First-principles data

| compound | system | method | remark | nuclear quadrupole coupling constant C_Q of ¹⁷O [MHz] |
|---|---|---|---|---|
| amorphous In-Ga-Zn oxide (In:Ga:Zn = 5:1:6) | O atom (bonded to 2 In and 2 Zn; 2.70 Å from the defect) at an O vacancy with one H 2.7 Å away (charge -1; as H on metal; the missing O was bonded to 1 In, 1 Ga and 1 Zn; the metals nearest to the vacant site are Ga at 1.6 Å, Zn at 1.7 Å, In at 2.3 Å, Zn at 3.2 Å and Zn at 3.7 Å) | HSE06 on r2SCAN geometries | such values missed their lab check; a learned potential made the glass; it may ionize in a larger cell; metals trap two of the electrons, and in HSE06 such forms are almost never as stable as charge +1; the sign means little, as η is near 1 | 3.26 |